{"compound": "O vacancy (V_O) in an MIM stack of amorphous HfO2 with TiN(001) electrodes, 5.2 more O atoms/nm²", "system": "in a-HfO2, 4.2 Å from the outermost atomic plane of the electrode at interface 1, coordinated by 4 Hf, 8.6×10¹³ cm⁻²", "method": "LAK", "remark": "one site in one model; includes a wider rearrangement of the stack; not checked against measurements", "E_f(EF,electrode) relative to molecular O2 [eV]": 3.87, "E(O in the electrode on an inner N site, that N displaced towards or into the interface) − E(O at this site) [eV]": 4.49, "ΔE for O transfer from this site to the nearest interface (negative = exothermic) [eV]": 2.07}